DFT results

| Compound | Symmetry | Method | abs(ΔE<sub>g</sub>) (HSE06, in-plane strain ε = +1%) [meV] |
|---|---|---|---|
| Mg2Ga2Te5 | P-3m1 | HSE06 | 84.6 |